r2SCAN+rVV10 predicts that the reaction Hf-O + HCl → Hf-Cl + H-O of one molecule with one Hf-O bond in amorphous HfO2 (at one 2.1 Å bond picked as typical, with the attacked Hf bonded to 7 O, and the leaving O to 3 Hf at angles of 110° and 118° to the bond, in the product) (remark: a learned potential made the glass; other bonds change too; the molecule falls apart with no barrier; the attacked bond doesn't fully break) has a Hf(attacked)–O(leaving) distance of 2.30 Å, a separation between the Hf under attack and the incoming molecule's Cl of 2.75 Å, a distance d(Cl–H) between the molecule's Cl and the H being transferred of 4.03 Å and a d(O_leaving–H_transferred) of 0.98 Å.
r2SCAN+rVV10 predicts that acetic acid adsorbed on bare NiSi(010), in the setting Pnma, whose b is the shortest axis (associative (non-dissociative) adsorption at 0.89 nm⁻²) (remark: the thin slab distorts; the surface is metastable, as it has a lower form; at best metastable, as a reacted form is lower in r2SCAN+rVV10) has a Bader charge on the adsorbate (net, positive for electron loss) of -1.43 e and an adsorption-induced work function change of -0.31 eV.
r2SCAN-D4/SMD//B3LYP-D4 gives the aqueous cleavage of the Si-Br bond of SiH3-Br by HF (3 further explicit waters, etchant at 1 mol/L, associative path) (remark: this method missed its lab check) a ΔG of the reactant complex vs. separated reactants (25 °C) of 21.3 kJ/mol, a ΔG(separated reactants → TS1) for Si-F formation with 2 H transfers at 25 °C of 21.6 kJ/mol, a G(adduct intermediate) − G(separated reactants) at 25 °C of -5.5 kJ/mol and a G_rel of the product complex (25 °C, reference: infinitely separated reactants) of -30.3 kJ/mol.
DFT (PBEsol) predicts that wz-AlN:In,Y with 16.7% In and 16.7% Y as percentages of all cation sites (cell and ions relaxed to zero stress, one Al32In8Y8N48 SQS cell, single ferroelectric domain) (remark: the same calculation in r2SCAN+rVV10 missed its lab check) has a piezo coefficient d33 of 10.6 pm/V, a piezo coefficient d31 of -4.7 pm/V, a piezo coefficient d15 of -5.7 pm/V and a substrate-clamped piezoelectric response d33,f along c of 6.59 pm/V.
HSE06 hybrid DFT predicts that N on O's site next to interstitial H in α-quartz SiO2 (P3221) (charge -1, spin 1/2, about C1 symmetry, nucleus: Si with 4 O at 1.59 to 1.62 Å, 3.85 Å from the atom with the most spin) (remark: this charge is never the stable one; the isotropic part lacks core polarization) has a ²⁹Si A-tensor principal component of least magnitude of -52.1 MHz, an intermediate-magnitude principal value of the ²⁹Si hyperfine tensor of -52.3 MHz and a ²⁹Si HF tensor principal value A_ii (largest in magnitude) of -58.9 MHz.
r2SCAN+rVV10 predicts that a metal-ferroelectric-metal stack of (001)-oriented Pca2_1 Hf0.5Zr0.5O2 and Co-terminated CoSi2(001) at zero bias (8 cation planes thick, ordered alloy, fluorite-type CoSi2 strained to fit the film, abrupt single-domain model, polarization counted from cubic fluorite, polarized from bottom to top, with one O moved from the film's outermost layer into the electrode at the top interface, one per 53 Å², neutral cell, planes counted from the interface that the polarization points away from) (remark: not checked against measurements; the electrode is strained by up to 5.1%) has a mean net Bader charge on the cations of cation layer 7 of 2.66 e and a mean net Bader charge on the cations of cation layer 8 of 2.31 e.
r2SCAN+rVV10 predicts that the Ruddlesden-Popper phase Sr3Ti2O7 with 4 Ca substituted for Sr in a cell of 2 formula units (lowest arrangement found, stress-free, space group Cmc21) (remark: not checked against measurements) has an effective co-ordination number of strontium of 10.8, a largest deviation of Sr from its ideal lattice site of 0.02 Å, an average distance from Ti to its bonded neighbors of 1.947 Å, a minimum bond length around Ti of 1.914 Å, an effective co-ordination number of titanium of 5.9 and a largest deviation of Ti from its ideal lattice site of 0.15 Å.
r2SCAN ΔSCF on HSE06 geometries gives an O atom (bonded to 3 Al at 1.83 to 1.92 Å and 1 Hf at 2.38 Å; 0.8 Å into the amorphous Al2O3 from the interface) in a stack of (100)-oriented orthorhombic HfO2 on amorphous Al2O3 (remark: atoms' shifts narrowly missed their lab check; one small model of the interface; the band offset between the layers probably has the wrong sign) an O 1s core-level shift relative to the mean binding energy inside orthorhombic HfO2 of 0.87 eV.
scalar-relativistic r2SCAN gives a free pair of neutral antimony and xenon atoms (lowest-lying electronic state obtained) an E(HOMO) at a distance of 0.35 Å of -2.45 eV, an E(HOMO) at a distance of 0.4 Å of -3.08 eV, an E(HOMO) at a distance of 0.45 Å of -5.68 eV, an E(HOMO) at a distance of 0.5 Å of -6.20 eV, an E(HOMO) at a distance of 0.6 Å of -4.34 eV and an E(HOMO) at a distance of 0.7 Å of -3.72 eV.
r2SCAN meta-GGA gives an N vacancy near the interface of Si3N4 on the polar faces of GaN (a-Si3N4/GaN(0001) Ga-face, interface 1, 5.5 Å into the a-Si3N4, site bonded to 3 Si, E_F = E_VBM(GaN), N2 molecule reference) (remark: one site in one model; not checked against measurements) a formation energy for a defect charge of +1 of 0.35 eV.
r2SCAN+rVV10 predicts that wurtzite Al0.75Sc0.25N with Hf on 8.33% of the cation sites and C on 8.33% of the anion sites (stress-free, one quasi-random Al32Sc12Hf4C4N44 cell) has an ECN(Al) of 4.0, a mean bond length at Al sites of 1.916 Å, an ECN(Hf) of 4.2, a mean bond length at Hf sites of 2.086 Å, an ECN(Sc) of 4.1 and a mean bond length at Sc sites of 2.099 Å.
DFT (PBEsol) gives t-phase ZrO2 (P42/nmc) with 12.5% Bi (cation-site basis) and 3.12% compensating O vacancies (O-site basis) (fully relaxed, single Zr28Bi4O62 SQS) (remark: not checked against measurements) a min(a_pc, b_pc, c_pc) of 5.114 Å, a b_pc (a_pc ≤ b_pc ≤ c_pc) of 5.126 Å and a max(a_pc, b_pc, c_pc) of 5.221 Å.
harmonic transition-state theory on RPBE//rev-vdW-DF2 predicts that the reaction NHN* → N2* + H* on Mo(321) has a log10 of the forward rate constant in s⁻¹ at 200 °C of 7.1, a log10 of the forward rate constant in s⁻¹ at 300 °C of 8.2, a log10 of the forward rate constant in s⁻¹ at 400 °C of 8.9 and a log10 of the reverse rate coefficient in s⁻¹ per surface site at 300 °C, for unit coverages of the reacting species of -1.1.
DFT-LDA gives wz-GaN:Be,Si with 8.33% Be and 8.33% Si as percentages of all cation sites (fully relaxed, single Ga40Be4Si4N48 SQS) (remark: the same calculation in r2SCAN+rVV10 missed its lab check) an ion-clamped dielectric constant perpendicular to c of 5.50 and a high-frequency relative permittivity ε_∞ along c of 5.69.
r2SCAN meta-GGA predicts that Au (Fm-3m) (in shear on (110) along [001], other stresses relaxed) (remark: not checked against measurements; approximate; only a few wavevectors were tested) has an ideal strength (true stress, limited by elastic instability) of 1.56 GPa and a γ_eng at first instability of 7.3 %.
DFT (PBEsol) gives RP Ba4Sn3O10 (stress-free, space group I4/mmm, the ideal Ruddlesden-Popper cell's axes a ≤ b, single domain at 0 K and fixed strain) (remark: not checked against measurements) a differential permittivity along b averaged over fields from −1 to +1 MV/cm of 22.2, a change in polarization along b on applying 1 MV/cm of 1.88 μC/cm2 and an energy-storage density W at E = 1 MV/cm (E ∥ b) of 0.94 J/cm³.
CCSD(T)//ωB97X-D3(BJ) predicts that dissociative electron ionisation of an isolated MgBr(NH2) molecule into Mg(NH2)⁺, atomic bromine and 2 outgoing electrons (remark: not checked against measurements) has a 0 K thermochemical threshold energy of 11.31 eV.
ωB97M(2)//PBE0-D3(BJ) predicts that the gas-phase reaction Zr(MeCp)Br3 → Zr(MeCp)Br2 + Br (remark: not checked against measurements) has a BDE_298 of 394.8 kJ/mol.
DFT (PBEsol) predicts that a perovskite (SrTiO3)_8 cell with Gd occupying 2 of the Sr positions and 1 more left vacant (stress-free Pmm2 phase, lowest-energy configuration sampled) (remark: not checked against measurements) has a lowest Γ-point optical phonon frequency (39-atom cell, no LO-TO splitting) of 48 cm-1 and a highest Γ-point optical phonon frequency (39-atom cell, without LO-TO splitting) of 820 cm-1.
r2SCAN+rVV10 gives one H2O molecule in amorphous carbon-doped silicon oxide (SiCOH) with a methyl/Si molar ratio of two thirds (represented by Si27C18O45H54) (TS at the bottleneck of a single cell, center 2.19 Å from the nearest atom of the guest-free glass, closest contact d(H···H) = 2.23 Å) (remark: the glass is a bond-switching model; a lower path may be missing; the top is approximate, as no saddle converged) a highest harmonic frequency of the guest (host atoms fixed) of 3880 cm-1, a 2nd highest harmonic frequency of the guest (host atoms fixed) of 3770 cm-1, a guest harm. vib. freq. (3rd highest, glass fixed) of 1600 cm-1, a rigid-host harmonic frequency ω of guest mode 4 (in descending order of frequency) of 230 cm-1, a rigid-host harmonic frequency ω of guest mode 5 (in descending order of frequency) of 130 cm-1 and a rigid-host harmonic frequency ω of guest mode 6 (in descending order of frequency) of 90 cm-1.
r2SCAN+rVV10 gives a gain peak (mostly the Sb-H stretch of SbH2 bonded to Si) in the infrared difference spectrum (after less before, reacting groups only, field normal to the surface, 20 cm-1 line width) of the step SbH3(g) → SbH2* + H* (at two bonded surface atoms (bare Si and bare Si)) on otherwise H-passivated (110) surface of Si (supercell cross-section 1.3 nm²) (remark: not checked against measurements; this method's intensities are noisy on Si and Ge, and weak ones by twofold or more; the product may have lower forms) an IR intensity gained per cell (single-line equivalent at equal height) of 26 km/mol.
rev-vdW-DF2 gives CH2CH(ads) → CH2C(ads) + H(ads) on Al-terminated Al3Ti(110) (remark: this method missed its lab check) an activation energy (E_a) relative to the adsorbed reactant state of 0.45 eV.
ωB97M-V/SMD//B3LYP-D4 gives H3PO4-assisted hydrolysis of the Ge–Ge bond in the germanium cluster model Ge(GeH3)(OH)2-GeH3 in aqueous solution (adduct-free direct pathway, 1 M etchant, 3 added explicit waters) (remark: this method missed its lab check) a ΔG of the reactant complex vs. separated reactants (25 °C) of 12.1 kJ/mol, an intermediate free energy referenced to the free reactants (bond broken, entering group bonded to the centre, 25 °C) of 138.5 kJ/mol, a Gibbs free energy of TS2 (2 H transfers) relative to the separated reactants at 25 °C of 142.9 kJ/mol and a G_rel of the product complex (25 °C, reference: infinitely separated reactants) of 5.8 kJ/mol.
r2SCAN ΔSCF predicts that an O atom (bonded to 1 Si at 1.64 Å and 2 Ru at 2.17 to 2.24 Å; 1.7 Å into the amorphous SiO2 from the electrode's outer plane) in a stack of amorphous SiO2 capacitor with Ru(0001) electrodes and 1.1 excess O atoms per nm² (remark: atoms' shifts narrowly missed their lab check; one small model of the interface; the shift's zero is unsure by a few tenths of an eV) has a ΔBE(O 1s) vs. the mean in amorphous SiO2 at 3–5.5 Å from the metal of -1.79 eV.
ωB97M-V//ωB97X-D3(BJ) predicts that the gas-phase formation of WOCl3I and HCl from WOCl4 and HI by protonolysis has a quantum tunnelling correction factor at 100 °C from the Eckart model for the highest transition state of 1.1, a quantum tunnelling correction factor at 200 °C from the Eckart model for the highest transition state of 1.1, a quantum tunnelling correction factor at 300 °C from the Eckart model for the highest transition state of 1.1 and a quantum tunnelling correction factor at 400 °C from the Eckart model for the highest transition state of 1.
scalar-relativistic r2SCAN gives a free pair of neutral strontium and tin atoms (lowest-lying electronic state obtained) a ΔE from the lowest to the next-lowest electronic configuration found at R = 1.8 Å of 0.72 eV, a ΔE from the lowest to the next-lowest electronic configuration found at R = 2 Å of 0.32 eV, a ΔE from the lowest to the next-lowest electronic configuration found at R = 2.2 Å of 0.21 eV, a ΔE from the lowest to the next-lowest electronic configuration found at R = 2.4 Å of 0.06 eV, a ΔE from the lowest to the next-lowest electronic configuration found at R = 2.6 Å of 0.38 eV and a ΔE from the lowest to the next-lowest electronic configuration found at R = 2.8 Å of 0.39 eV.
DFT (PBEsol) gives P_i diffusion in Mg1 O1 (path: the lowest for long-range travel, charge -1) (remark: not checked against measurements) an activation energy for migration of 1.13 eV, a migration volume ΔV_m = ∂E_m/∂P of 2.8 Å³, a biaxial strain sensitivity of the activation energy for migration, (001) plane, tension positive, signed minimum over orientations of -149 meV/%, a highest slope of migration energy vs. tensile biaxial strain in the (001) plane among hop orientations of 18 meV/%, a minimum strain derivative of the migration barrier over orientations, uniaxial stress along [110] (tensile strain positive) of -167 meV/% and a maximum strain derivative of the migration barrier over orientations, uniaxial stress along [110] (tensile strain positive) of 27 meV/%.
scalar-relativistic LDA predicts that an isolated pair of neutral Cr and Co atoms (lowest electronic state found, head-on collision, by centre-of-mass energy) (remark: not checked against measurements) has a r_min at 1000 eV of 0.511 Å and a r_min at 3000 eV of 0.3541 Å.
BEEF-vdW on rescaled rev-vdW-DF2 geometries gives the As_Sc defect 0.2 Å beneath the Al/Sc-terminated (111) surface of Al3Sc (As does not stay on-site when relaxed) (remark: the same calculation in rev-vdW-DF2 missed its lab check on pure metals) a substitution energy of As for Sc (As referenced to gas-phase AsH3 minus 3/2 H2, Sc to solid Sc) of 1.01 eV and a ΔE_seg (this site minus the equivalent site at 4.9 Å depth) of -1.34 eV.
DFT (PBEsol) gives WSi2 (C11b), (411) twin boundary (remark: not checked against measurements) a σ_GB (grain boundary energy) of 2.018 J m⁻².
r2SCAN meta-GGA predicts that an O atom (bonded to 4 In at 2.12 to 2.33 Å) in amorphous ternary oxide containing indium and zinc in a mole ratio of 1 to 1 (defect-free, melt-quenched sample 3) (remark: such values missed their lab check; a learned potential made the glass) has an electric quadrupole coupling constant C_Q of the O-17 nucleus of 2.37 MHz and a η (EFG) of 0.89.
HSE06 on r2SCAN geometries gives an In atom (bonded to 5 O at 2.06 to 2.34 Å) in amorphous ternary oxide containing indium and zinc in a mole ratio of 5 to 1 (defect-free, melt-quenched sample 2) (remark: such values missed their lab check, which had only other elements; a learned potential made the glass; the sign means little, as η is near 1) a ¹¹⁵In C_Q of -234 MHz.